Calculated properties

At the PBE0-D3(BJ) level, the gas-phase reaction Ta(NMe2)5 → Ta(NMe2)4 + NMe2 shows an interatomic distance from tantalum to the nitrogen atom of the leaving ligand in the reactant of 2.039 Å, a total Mayer-Wiberg bond order to the leaving ligand of 0.90, a k_rel (relaxed force constant) of the bond undergoing dissociation of 269 N/m, a total Bader charge of the departing ligand in the reactant complex of -0.54 e and a vertical electronic dissociation energy (unrelaxed fragments) of 380 kJ/mol.